Computed values

bcc Pt was studied in SevenNet-l3i5 (machine-learned potential), where its energy relative to fcc equals 95.54 meV/atom.